We ran PBEsol on Bi3SbSeTe5(010) surface [Cm, No. 8] (d_slab = 8.6 Å) and found that its mean distance to the nearest neighbour is 2.814 Å, its distance between the film's outermost nuclei is 8.649 Å and its shortest distance between two atoms is 2.555 Å.